{"formula": "Na4MnNiCl8", "sg": "P2/m", "xc": "WC+U", "remark": "doubtful: it includes the strain energy of another functional's geometry", "mixing energy relative to Na2MnCl4 and Na2NiCl4 in the Pbam structure [meV atom⁻¹]": 1.251}